First-principles data

Q: What does PBEsol on HSE06 geometries give for the (B_{Mg}–B_{Mg}) defect complex in MgO (charge +1, spin 1/2, about C2 symmetry, nucleus: B with 3 O at 1.43 to 1.49 Å, 1 B at 1.82 Å and 3 Mg at 2.43 to 2.44 Å, part of the defect and with the most spin, mean of 2 alike) (remark: this charge is never the stable one)?
A: The isotropic ¹¹B hyperfine coupling a is 166 MHz, the axial ¹¹B hyperfine coupling b (A∥ = a + 2b) is 25.8 MHz, the quadrupole coupling eQVzz/h of ¹¹B is -0.51 MHz and the net spin on the atom (in its Voronoi cell) is 0.276 electrons.

Q: What does PBEsol on HSE06 geometries give for the (V_{B}–C_{B}) defect complex in h-BN (at the measured lattice, charge 0, spin 1, about Cs symmetry, nucleus: B with 3 N at 1.39 to 1.47 Å, 3.95 Å from the atom with the most spin) (remark: not fully relaxed)?
A: The isotropic ¹¹B hyperfine coupling a is -4.13 MHz, the axial ¹¹B hyperfine coupling b (A∥ = a + 2b) is 3.03 MHz, the quadrupole coupling eQVzz/h of ¹¹B is 3.08 MHz and the net spin on the atom (in its Voronoi cell) is 0.004 electrons.